Formula & Case & Functional & Remark & Distance from the emptied site to the nearest Al (after relaxation) [Å] \\
\hline
w-AlN(0001) capacitor (W(110) electrodes, shorted, V = 0) & 8 cation planes thick, bcc W strained to fit the film, abrupt single-domain model, polarized from bottom to top, with one N vacancy in the layer of cation plane 6 from the bottom, one per 42 Å², neutral cell & r²SCAN+rVV10 & not checked against measurements & 1.90 \\